DFT results

| compound | symmetry | method | result |
|---|---|---|---|
| triclinic C21H40N8O11 | P1 | r²SCAN+rVV10 shifted to the HSE06 gap | onset of direct absorption at 1 per μm 5.95 eV; calculated onset above band gap 0.01 eV; onset of direct absorption at 10 per μm 6.00 eV; direct absorption at 589 nm 0.00 per μm; efficiency of an ideal solar cell 0.5 μm thick by direct absorption 0.0 % |
| hexagonal Hf3PtCu2Zn3 | P-62m | r²SCAN | interband ε2 (3 eV) 9.1; interband ε2 (5 eV) 9.4 |
| monoclinic Cu3(SeO3)2I2 | C2/m | HSE06 | calculated band gap 2.13 eV |
| monoclinic Ba2SrTc2N6 | C2/m | r²SCAN | distance to the next valence band 0.22 eV |
| cubic Rb4U3NpO12 | Im-3m | r²SCAN+U | energy above hull 18 meV/atom; density 7.59 g/cm³ |
| monoclinic SrCaLa2Se4 | P2/m | r²SCAN+rVV10 | interband ε2 (3 eV) 0.74; interband ε2 (5 eV) 7.2 |
| orthorhombic La4GaBiN | Cmcm | r²SCAN+rVV10 | colour CIELAB (L*) 70; colour CIELAB (a*) -1; colour CIELAB (b*) 1; colour CIELAB (C*) 1 |
| rhombohedral NaCmPo2 | R-3m | r²SCAN+rVV10 | distance to the next valence band of its spin 0.01 eV |